CuH in P63mc, electrons
functional: HSE06 + SOC
Seebeck coefficient at 900 K (doping 1e+18 per cm³): -616 μV/K
Seebeck coefficient at 900 K (doping 1e+19 per cm³): -419 μV/K
Seebeck coefficient at 900 K (doping 1e+20 per cm³): -226 μV/K
Seebeck coefficient at 900 K (doping 1e+21 per cm³): -78 μV/K

Ba₂GeO₄ in P2₁/c, no. 14, free holes
functional: HSE06 + SOC
Seebeck coefficient at 900 K (doping 1e+18 per cm³): 824 μV/K
Seebeck coefficient at 900 K (doping 1e+19 per cm³): 626 μV/K
Seebeck coefficient at 900 K (doping 1e+20 per cm³): 428 μV/K
Seebeck coefficient at 900 K (doping 1e+21 per cm³): 235 μV/K

BaF₄OTi in Pbcm, no. 57, electron carriers
functional: r²SCAN + SOC
remark: The electrons are so heavy that they may hop rather than move in bands, which the calculation assumes
Seebeck coefficient at 900 K (doping 1e+18 per cm³): -791 μV/K
Seebeck coefficient at 900 K (doping 1e+19 per cm³): -593 μV/K
Seebeck coefficient at 900 K (doping 1e+20 per cm³): -394 μV/K
Seebeck coefficient at 900 K (doping 1e+21 per cm³): -190 μV/K

ZrSnTe4 in Cmc21, holes
functional: r²SCAN + SOC
remark: The undoped crystal's own electrons and holes change the coefficient by 10 μV/K or more up to 10¹⁹ per cm³ at 600 K and up to 10²⁰ at 900 K, and the second set's often at heavier doping and lower temperature too. Those values hang on the gap, and on giving electrons and holes the same relaxation time. r2SCAN usually makes a gap too narrow. HSE06 gives these bands a gap of 0.50 eV
Seebeck coefficient at 900 K (doping 1e+18 per cm³): 32 μV/K
Seebeck coefficient at 900 K (doping 1e+19 per cm³): 97 μV/K
Seebeck coefficient at 900 K (doping 1e+20 per cm³): 163 μV/K
Seebeck coefficient at 900 K (doping 1e+21 per cm³): 73 μV/K

bismuth tantalum oxide (BiTaO₄) in Pnc2, no. 30, electron carriers
functional: HSE06 + SOC
Seebeck coefficient at 900 K (doping 1e+18 per cm³): -772 μV/K
Seebeck coefficient at 900 K (doping 1e+19 per cm³): -573 μV/K
Seebeck coefficient at 900 K (doping 1e+20 per cm³): -376 μV/K
Seebeck coefficient at 900 K (doping 1e+21 per cm³): -183 μV/K

hexagonal BiRb₃, free holes
functional: r²SCAN + SOC
remark: The undoped crystal's own electrons and holes change the coefficient by 10 μV/K or more up to 10²⁰ per cm³ at 300 K, up to 10²¹ at 600 K and up to 10²¹ at 900 K, and the second set's often at heavier doping and lower temperature too. Those values, of which some even have their sign reversed, hang on the overlap, and on giving electrons and holes the same relaxation time. r2SCAN can close a real gap. HSE06 gives these bands no gap
Seebeck coefficient at 900 K (doping 1e+18 per cm³): -80 μV/K
Seebeck coefficient at 900 K (doping 1e+19 per cm³): -80 μV/K
Seebeck coefficient at 900 K (doping 1e+20 per cm³): -66 μV/K
Seebeck coefficient at 900 K (doping 1e+21 per cm³): 82 μV/K

LiC₅H₃O₂N₄·2H₂O in P1, no. 1, electron carriers
functional: HSE06 + SOC
Seebeck coefficient at 900 K (doping 1e+18 per cm³): -730 μV/K
Seebeck coefficient at 900 K (doping 1e+19 per cm³): -532 μV/K
Seebeck coefficient at 900 K (doping 1e+20 per cm³): -334 μV/K
Seebeck coefficient at 900 K (doping 1e+21 per cm³): -140 μV/K

Ca2LaTaN4 in Pmn21, electrons
functional: r²SCAN + SOC
Seebeck coefficient at 900 K (doping 1e+18 per cm³): -678 μV/K
Seebeck coefficient at 900 K (doping 1e+19 per cm³): -480 μV/K
Seebeck coefficient at 900 K (doping 1e+20 per cm³): -286 μV/K
Seebeck coefficient at 900 K (doping 1e+21 per cm³): -126 μV/K

CH₄LiO₃P in P2₁/c, no. 14, free holes
functional: r²SCAN + SOC
remark: The holes are so heavy that they may hop rather than move in bands, which the calculation assumes
Seebeck coefficient at 900 K (doping 1e+18 per cm³): 815 μV/K
Seebeck coefficient at 900 K (doping 1e+19 per cm³): 616 μV/K
Seebeck coefficient at 900 K (doping 1e+20 per cm³): 418 μV/K
Seebeck coefficient at 900 K (doping 1e+21 per cm³): 219 μV/K

magnesium mercury sulfide (MgHg₄S₅) in I-4m2, no. 119, free holes
functional: r²SCAN + SOC
remark: The undoped crystal's own electrons and holes change the coefficient by 10 μV/K or more up to 10¹⁹ per cm³ at 600 K and up to 10¹⁹ at 900 K, and the second set's often at heavier doping and lower temperature too. Those values, of which some even have their sign reversed, hang on the gap, and on giving electrons and holes the same relaxation time. r2SCAN usually makes a gap too narrow. HSE06 gives these bands a gap of 0.94 eV
Seebeck coefficient at 900 K (doping 1e+18 per cm³): -160 μV/K
Seebeck coefficient at 900 K (doping 1e+19 per cm³): 118 μV/K
Seebeck coefficient at 900 K (doping 1e+20 per cm³): 302 μV/K
Seebeck coefficient at 900 K (doping 1e+21 per cm³): 136 μV/K

pyrochlore Cd₂O₇Ta₂, free holes
functional: HSE06 + SOC
Seebeck coefficient at 900 K (doping 1e+18 per cm³): 840 μV/K
Seebeck coefficient at 900 K (doping 1e+19 per cm³): 642 μV/K
Seebeck coefficient at 900 K (doping 1e+20 per cm³): 443 μV/K
Seebeck coefficient at 900 K (doping 1e+21 per cm³): 244 μV/K

magnesium gold oxide (MgAuO₂) in Cmmm, no. 65, free holes
functional: r²SCAN + SOC
remark: The undoped crystal's own electrons and holes change the coefficient by 10 μV/K or more up to 10²⁰ per cm³ at 300 K, up to 10²⁰ at 600 K and up to 10²¹ at 900 K, and the second set's often at heavier doping and lower temperature too. Those values, of which some even have their sign reversed, hang on the overlap, and on giving electrons and holes the same relaxation time. r2SCAN can close a real gap. HSE06 gives these bands a gap of 0.37 eV
Seebeck coefficient at 900 K (doping 1e+18 per cm³): 27 μV/K
Seebeck coefficient at 900 K (doping 1e+19 per cm³): 28 μV/K
Seebeck coefficient at 900 K (doping 1e+20 per cm³): 33 μV/K
Seebeck coefficient at 900 K (doping 1e+21 per cm³): 65 μV/K

Ba₅FSb₃ in I4/mcm, no. 140, electron carriers
functional: r²SCAN + SOC
remark: The undoped crystal's own electrons and holes change the coefficient by 10 μV/K or more up to 10¹⁸ per cm³ at 900 K, and the second set's often at heavier doping and lower temperature too. Those values hang on the gap, and on giving electrons and holes the same relaxation time. r2SCAN usually makes a gap too narrow. HSE06 gives these bands a gap of 0.95 eV
Seebeck coefficient at 900 K (doping 1e+18 per cm³): -353 μV/K
Seebeck coefficient at 900 K (doping 1e+19 per cm³): -449 μV/K
Seebeck coefficient at 900 K (doping 1e+20 per cm³): -266 μV/K
Seebeck coefficient at 900 K (doping 1e+21 per cm³): -92 μV/K

Ca2PtO4 in Pbam, electrons
functional: HSE06 + SOC
Seebeck coefficient at 900 K (doping 1e+18 per cm³): -770 μV/K
Seebeck coefficient at 900 K (doping 1e+19 per cm³): -572 μV/K
Seebeck coefficient at 900 K (doping 1e+20 per cm³): -374 μV/K
Seebeck coefficient at 900 K (doping 1e+21 per cm³): -180 μV/K

Ca2Nb2O7 in Cmc21, electrons
functional: HSE06 + SOC
Seebeck coefficient at 900 K (doping 1e+18 per cm³): -742 μV/K
Seebeck coefficient at 900 K (doping 1e+19 per cm³): -544 μV/K
Seebeck coefficient at 900 K (doping 1e+20 per cm³): -346 μV/K
Seebeck coefficient at 900 K (doping 1e+21 per cm³): -150 μV/K

CuS₂ScSeSr in Cmcm, no. 63, electron carriers
functional: r²SCAN + SOC
remark: The undoped crystal's own electrons and holes change the coefficient by 10 μV/K or more up to 10¹⁸ per cm³ at 900 K, and the second set's often at heavier doping and lower temperature too. Those values hang on the gap, and on giving electrons and holes the same relaxation time. r2SCAN usually makes a gap too narrow. HSE06 gives these bands a gap of 1.68 eV
Seebeck coefficient at 900 K (doping 1e+18 per cm³): -582 μV/K
Seebeck coefficient at 900 K (doping 1e+19 per cm³): -461 μV/K
Seebeck coefficient at 900 K (doping 1e+20 per cm³): -269 μV/K
Seebeck coefficient at 900 K (doping 1e+21 per cm³): -106 μV/K

α-MgNa₂Pb, free holes
functional: r²SCAN + SOC
remark: The undoped crystal's own electrons and holes change the coefficient by 10 μV/K or more up to 10²⁰ per cm³ at 300 K, up to 10²⁰ at 600 K and up to 10²⁰ at 900 K, and the second set's often at heavier doping and lower temperature too. Those values, of which some even have their sign reversed, hang on the overlap, and on giving electrons and holes the same relaxation time. r2SCAN can close a real gap. HSE06 gives these bands no gap
Seebeck coefficient at 900 K (doping 1e+18 per cm³): -24 μV/K
Seebeck coefficient at 900 K (doping 1e+19 per cm³): -22 μV/K
Seebeck coefficient at 900 K (doping 1e+20 per cm³): 1 μV/K
Seebeck coefficient at 900 K (doping 1e+21 per cm³): 57 μV/K

rubidium indium tungsten oxide (RbInW₂O₈) in P-3m1, no. 164, free holes
functional: r²SCAN + SOC
Seebeck coefficient at 900 K (doping 1e+18 per cm³): 856 μV/K
Seebeck coefficient at 900 K (doping 1e+19 per cm³): 658 μV/K
Seebeck coefficient at 900 K (doping 1e+20 per cm³): 459 μV/K
Seebeck coefficient at 900 K (doping 1e+21 per cm³): 261 μV/K

SrSbF5 in Pbcm, holes
functional: r²SCAN + SOC
Seebeck coefficient at 900 K (doping 1e+18 per cm³): 796 μV/K
Seebeck coefficient at 900 K (doping 1e+19 per cm³): 598 μV/K
Seebeck coefficient at 900 K (doping 1e+20 per cm³): 400 μV/K
Seebeck coefficient at 900 K (doping 1e+21 per cm³): 210 μV/K

mixed-valence perovskite AuCsI₃, electron carriers
functional: HSE06 + SOC
Seebeck coefficient at 900 K (doping 1e+18 per cm³): -179 μV/K
Seebeck coefficient at 900 K (doping 1e+19 per cm³): -390 μV/K
Seebeck coefficient at 900 K (doping 1e+20 per cm³): -218 μV/K
Seebeck coefficient at 900 K (doping 1e+21 per cm³): -59 μV/K

pyrochlore Nd₂O₇Pt₂, free holes
functional: HSE06
Seebeck coefficient at 900 K (doping 1e+18 per cm³): 804 μV/K
Seebeck coefficient at 900 K (doping 1e+19 per cm³): 606 μV/K
Seebeck coefficient at 900 K (doping 1e+20 per cm³): 408 μV/K
Seebeck coefficient at 900 K (doping 1e+21 per cm³): 210 μV/K

C₄H₁₂F₂Ga₂N₂O₈P₂ in P-1, no. 2, electron carriers
functional: r²SCAN + SOC
Seebeck coefficient at 900 K (doping 1e+18 per cm³): -598 μV/K
Seebeck coefficient at 900 K (doping 1e+19 per cm³): -400 μV/K
Seebeck coefficient at 900 K (doping 1e+20 per cm³): -210 μV/K
Seebeck coefficient at 900 K (doping 1e+21 per cm³): -60 μV/K

titanium rhenium boride (Ti₂ReB₂) in P4/mbm, no. 127, free holes
functional: HSE06 + SOC
Seebeck coefficient at 900 K (doping 1e+18 per cm³): 16 μV/K
Seebeck coefficient at 900 K (doping 1e+19 per cm³): 16 μV/K
Seebeck coefficient at 900 K (doping 1e+20 per cm³): 16 μV/K
Seebeck coefficient at 900 K (doping 1e+21 per cm³): 16 μV/K

O₃SeSr in Pnma, no. 62, electron carriers
functional: HSE06 + SOC
Seebeck coefficient at 900 K (doping 1e+18 per cm³): -788 μV/K
Seebeck coefficient at 900 K (doping 1e+19 per cm³): -590 μV/K
Seebeck coefficient at 900 K (doping 1e+20 per cm³): -391 μV/K
Seebeck coefficient at 900 K (doping 1e+21 per cm³): -190 μV/K